Computed values

reaction 2 Ni(dmap)2(g) + 13 Al(CH3)2Cl(g) → Ni2Al3(s) + 7/2 Al(dmap)(CH3)2(g) + 1/2 Al(dmap)Cl2(g) + 6 Al(CH3)Cl2(g) + 13/2 C2H2(g) + 13 H2(g), dmap: 1-dimethylamino-2-propoxide by ωB97M(2) with measured sublimation enthalpies and rev-vdW-DF2's formation energy of the solid (remark: the same calculation in ωB97M-V missed its lab check) -> enthalpy of reaction at 298 K 9.88 eV
reaction Rh(hfac)(CO)2(g) + 5/3 O3(g) → Rh(s) + 5/2 CF2O(g) + 2 CO2(g) + 5/2 CO(g) + HF(g), hfac: hexafluoroacetylacetonate by ωB97M(2) with measured sublimation enthalpies (remark: the same calculation in ωB97M-V missed its lab check) -> enthalpy of reaction at 298 K -12.90 eV